First-principles data

## SnScBa$_2$O$_6$ [P4/mmm]
r2SCAN meta-GGA results
average DOS within approximately ±0.4 eV of the Fermi level: 0.720 states/eV per atom